DFT results

With ωB97M-V//r2SCAN+rVV10, we obtain for the etch reaction CoCl2(s) + HCOOH(g) → CoCl(HCOO)(g) + HCl(g) of bulk CoCl2 crystal (R-3m) (remark: only r2SCAN+rVV10 has a lab check's verdict) a net reaction energy per atom removed of 2.55 eV.
Calculations on the reaction Al* + 3 F* + 3 HCl(g) → Al vacancy + AlCl3(g) + 3 HF(g) at a top Al atom (originally bonded to 3 F and 3 O) on fluorinated α-phase Al2O3(0001) with 10.2 F per square nanometre (1.37 nm² supercell with the surface rebuilt) with rev-vdW-DF2//r2SCAN+rVV10 (remark: r2SCAN+rVV10 missed its lab check on which materials etch; the starting site has a lower form; the surface has many rebuilt forms, and lower ones may exist) yield a net reaction energy per atom removed of 4.75 eV.
With rev-vdW-DF2//r2SCAN+rVV10, we obtain for the reaction Ni* + 2 Cl* + 2 HBr(g) → Ni vacancy + NiBr2(g) + 2 HCl(g) at a top Ni atom (originally bonded to 5 Cl) on NiCl2(10-14) surface (cell area 1.44 nm²) (remark: r2SCAN+rVV10 missed its lab check on which materials etch) a net reaction energy per atom removed of 2.43 eV.
With rev-vdW-DF2//r2SCAN+rVV10, we obtain for the reaction Hf* + 4 F* + 3 CH3OH(g) → Hf vacancy + HfF(OCH3)3(g) + 3 HF(g) at a top Hf atom (originally bonded to already come out onto the surface, 6.3 Å from its site, and has 6 F) on fluorinated (-111) surface of monoclinic HfO2 with 18.3 F atoms per nm² (1.31 nm² supercell with the surface rebuilt) (remark: r2SCAN+rVV10 missed its lab check on which materials etch; the surface has many rebuilt forms, and lower ones may exist; the surface is metastable, as it has a lower form) a net reaction energy per atom removed of 3.48 eV.
Calculations on the etch reaction SnF4(s) + 4 CH4(g) → Sn(CH3)4(g) + 4 HF(g) of bulk SnF4 crystal (I4/mmm) with r2SCAN+rVV10 yield a net reaction energy per atom removed of 5.47 eV.
Calculations on the reaction La* + 3 Cl* + 2 CH4(g) → La vacancy + LaCl(CH3)2(g) + 2 HCl(g) at a top La atom (originally bonded to 8 Cl) on LaCl3(10-10) surface (cell area 1.96 nm²) with r2SCAN+rVV10 (remark: this method missed its lab check on which materials etch) yield a net reaction energy per atom removed of 10.50 eV.
With RPBE//r2SCAN+rVV10, we obtain for the reaction Al* + 3 F* + 3 H2(g) → AlH3(g) + 3 HF(g) at the added Al atom (originally bonded to 5 F) on α-AlF3(01-12) with one added AlF3 unit (1.92 nm² cell) (remark: r2SCAN+rVV10 missed its lab check on which materials etch) a net reaction energy per atom removed of 6.61 eV.
Calculations on the reaction La* + 3 F* + 2 C2H6(g) → La vacancy + LaF(C2H5)2(g) + 2 HF(g) at a top La atom (originally bonded to 9 F) on LaF3(0001) surface (cell area 1.33 nm²) with rev-vdW-DF2//r2SCAN+rVV10 (remark: r2SCAN+rVV10 missed its lab check on which materials etch) yield a net reaction energy per atom removed of 10.83 eV.
Calculations on the reaction Ga* + 3 F* + TMEDA(g) → Ga vacancy + GaF3(TMEDA)(g) (TMEDA = tetramethylethylenediamine) at a top Ga atom (originally bonded to 3 F and 2 O) on β-Ga2O3(010) slab with a fluorinated surface holding 11.6 F per nm² (cell area 1.37 nm²) with HSE06-D3(BJ)//r2SCAN+rVV10 (remark: not checked against measurements; the surface is metastable, as it has a lower form) yield a net reaction energy per atom removed of 2.25 eV.
With HSE06-D3(BJ)//r2SCAN+rVV10, we obtain for the reaction Hf* + 4 F* + 2 Hhfac(g) → Hf vacancy + HfF2(hfac)2(g) + 2 HF(g) at a top Hf atom (originally bonded to 6 F) on HfF4(100) surface (cell area 1.52 nm²) (remark: r2SCAN+rVV10 missed its lab check on which materials etch) a net reaction energy per atom removed of 2.78 eV.
Calculations on the etch reaction ZnF2(s) + 2 C2H6(g) → Zn(C2H5)2(g) + 2 HF(g) of bulk ZnF2 crystal (P42/mnm) with RPBE//r2SCAN+rVV10 (remark: only r2SCAN+rVV10 has a lab check's verdict) yield a net reaction energy per atom removed of 3.23 eV.
Calculations on the etch reaction HfF4(s) + 2 PEt3(g) → HfF4(PEt3)2(g) of bulk HfF4 (C2/c) with rev-vdW-DF2//r2SCAN+rVV10 (remark: only r2SCAN+rVV10 has a lab check's verdict) yield a net reaction energy per atom removed of 0.32 eV.